[r2SCAN meta-GGA] Al3GaO6 (P-1, #2): elastic constant (C11) = 401 GPa, elastic constant (C12) = 69.2 GPa, elastic constant (C13) = 170 GPa, elastic constant (C22) = 406 GPa, elastic constant (C23) = 124 GPa, elastic constant (C33) = 273 GPa
[r2SCAN meta-GGA] CoMnN2 (I-42d, #122): elastic constant (C11) = 217 GPa, elastic constant (C12) = 157 GPa, elastic constant (C13) = 142 GPa, elastic constant (C33) = 216 GPa, elastic constant (C44) = 84.3 GPa, elastic constant (C66) = 82.8 GPa